DFT results

ωB97X-D3(BJ) gives the reactant complex of the gas-phase reaction Ru(acac)2(CO) + SiH3NHSiH3 → RuH(N(SiH3)2)(acac)2(CO) (singlet; second reactant: a molecular model of an imide bridge; surface modeled: silicon nitride; acac: acetylacetonate) a distance between the H and N atoms whose bond is broken in the reaction of 1.02 Å, a H–N Mayer BO (bond cleaved in the reaction) of 0.88, a r_Ru–H (bond formed during the reaction) of 2.59 Å, a Ru–H Mayer BO (bond made in the reaction) of 0.03, a r_Ru–N (bond formed during the reaction) of 2.17 Å and a Ru–N Mayer BO (bond made in the reaction) of 0.42.

ωB97X-D3(BJ) gives the reactant complex of the gas-phase silylation Sc(N(CH3)2)3 + SiH4 → Sc(N(CH3)2)2(SiH3) + HN(CH3)2 (singlet) a r_H–N (bond formed during the reaction) of 2.67 Å and a H–N Mayer BO (bond made in the reaction) of 0.00.